YMn₀.₅Ti₀.₅O₃ (Pnma, orthorhombic), randomly mixed alloy / r2SCAN+U / mixing enthalpy -61.8 meV/atom / enthalpic interaction parameter -1.236 eV per shared site / net spin magnetic moment per atom 0.50 Bohr magnetons per atom / density 5.30 g/cm^3 / excess volume over the linear Vegard interpolation between end members 2.6 %
Sr4RhTaO8 (Cmmm), La on Sr's site, site 4i at 0 0.35 0, in the growth that favours it most / r2SCAN with HSE06 band edges / formation energy for E_F in the middle of the band gap 0.67 eV